Computed values

## SrIn in I4/mmm
r²SCAN results
Drude plasma frequency: 3.39 eV
root-mean-square Fermi velocity: 5.48 ×10⁵ m/s
figure of merit ρ_0λ: 24.3 ×10⁻¹⁶ Ω m²
plasma frequency along the direction where it is lowest: 2.55 eV
maximum plasma frequency: 4.63 eV
resistivity scaling figure of merit ρλ for the best axis: 12.8 ×10⁻¹⁶ Ω m²